Computed values

- MgPbGe2N4 (Cm), P = 4 GPa: DFT (PBE) lattice parameter along the a axis 9.099 angstrom, b-axis lattice constant 5.603 angstrom, unit-cell parameter c 5.204 angstrom, calculated density 6.521 g/cm^3, mean distance to the closest neighbouring atom 1.928 angstrom, shortest N nearest-neighbour distance 1.823 angstrom
- In2Ga6Se5S3 (P3m1), -1.5% biaxial strain in the (0001) plane: r²SCAN+D3(BJ) lattice parameter along the a axis 3.691 angstrom, unit-cell parameter c 32.46 angstrom, calculated density 4.938 g/cm^3, mean distance to the closest neighbouring atom 2.443 angstrom, shortest Ga nearest-neighbour distance 2.361 angstrom, distance from Ga to its farthest first-shell neighbor 2.609 angstrom